Computed values

Crystal & Space group & Case & Method & Result \\
\hline
MgZn4O5 & Immm & - & HSE06 & lattice constant a 3.015 Å; unit-cell edge length b 4.258 Å; cell length c 15.06 Å \\
alpha-tellurium(IV) oxide & - & point defect P_O, dopant: P, 12.5% & r2SCAN & lattice constant a 4.959 Å; cell length c 7.981 Å; doped-site bond distance d_avg, averaged over the 2 nearest neighbours 2.575 Å; atomic volume change ΔΩ/Ω0 7.884 % \\
kapellasite (H6Cu3ZnO6Cl2) & - & - & r2SCAN & lattice constant a 6.266 Å; cell length c 5.757 Å \\
Ga6P2As3Sb & No. 8 & - & HSE06 & lattice constant a 6.931 Å; unit-cell edge length b 12.00 Å; cell length c 6.599 Å; crystal density 5.002 g cm⁻³; mean distance to the closest neighbouring atom 2.422 Å; lattice angle β of the conventional cell 90.00 deg \\
Sn6Co4Mg & No. 121 & - & r2SCAN & lattice constant a 6.582 Å; cell length c 9.344 Å; crystal density 7.976 g cm⁻³; mean distance to the closest neighbouring atom 2.550 Å; minimum distance between any two atoms 2.488 Å \\
ZrTaS4 & No. 10 & - & r2SCAN+D3(BJ) & lattice constant a 5.875 Å; unit-cell edge length b 3.492 Å; cell length c 6.092 Å \\
ordered Si1.5Ge0.5C & No. 31 & - & r2SCAN & lattice constant a 3.121 Å; unit-cell edge length b 10.79 Å; cell length c 4.567 Å; crystal density 3.905 g cm⁻³; mean distance to the closest neighbouring atom 1.977 Å; minimum distance between any two atoms 1.890 Å \\
LiK2BO3 & No. 5 & point defect Hg_B, substitution level 1/4 & r2SCAN & lattice constant a 8.710 Å; unit-cell edge length b 6.415 Å; cell length c 7.595 Å; atomic volume change ΔΩ/Ω0 9.458 % \\